Simulation summary

Calculations on the neutral point defect V_Ta (site 1 of 2) in trigonal Ta₂Mo₃CrC₆ (P3m1, #156) (48-site supercell) with DFT-r2SCAN yield a mean outward shift of the defect site's first shell of neighbours of 0.086 Å and a largest shift of a host atom of 0.183 Å.
With r2SCAN+rVV10, we obtain for trigonal Sr₃PtIn₃Sn₂ (P31m, #157) a density of states within about 0.4 eV of the Fermi level of 0.380 states/eV per atom.